DFT results

When a Sr–C defect pair (SrHf–CO) in HZO in Pc (polar orthorhombic phase, Hf and Zr in alternate (001) planes, charge -1, spin 1/2, on the O site with 2 Hf and 1 Zr at a mean 2.11 Å, about C1 symmetry, nucleus: Hf with 7 O at 1.99 to 2.60 Å and 1 C at 2.17 Å, 2.17 Å from the atom with the most spin) is calculated with HSE, the net spin on the atom (in its Voronoi cell) is 0.017 electrons, the net p spin on the atom (in its PAW sphere) is 0.001 electrons and the net d spin on the atom (in its PAW sphere) is 0.012 electrons.
When a Cu–Sn defect pair (Cu$_{\mathrm{i}}$–Sn$_{\mathrm{Hf}}$) in monoclinic hafnia in P2$_1$/c (charge +2, spin 1/2, about C1 symmetry, nucleus: Hf with 7 O at 2.05 to 2.21 Å, 2.96 Å from the atom with the most spin) is calculated with PBEsol on HSE06 geometries, the net spin on the atom (in its Voronoi cell) is -0.002 electrons.